## densified non-crystalline SiO2, reaction Si-O + H2O → Si-OH + H-O of one molecule with one Si-O bond, at one 1.61 Å bond picked as typical, with the attacked Si bonded to 4 O, and the leaving O to 2 Si at an angle of 143° to the bond
r²SCAN on r²SCAN+rVV10 geometries results
remark: barely checked against measurements; the glass is a bond-switching model; other bonds change too; probably about 0.2 eV too low, to judge by coupled cluster on molecules; includes the molecule's move from another atom, where it may react more easily
activation barrier (from the molecule's lowest state beside the bond): 1.24 eV

## Si(100)-(2×1), with one OH and one H on each dimer, and every OH on the same side of the row, reaction O-H* + SiH3(NiPr2) → O-SiH3* + HNiPr2 (first ligand exchange), 1.18 nm² cell
HSE06-D3(BJ)//r²SCAN+rVV10 with a CCSD(T) cluster correction results
remark: r2SCAN+rVV10 missed its lab check on barriers
activation barrier (from the adsorbed state): 0.39 eV
transition-state energy (relative to the separated reactants): -0.30 eV
reverse barrier (from the adsorbed products): 0.91 eV
overall barrier (largest rise from any state to a later one, desorption included): 0.39 eV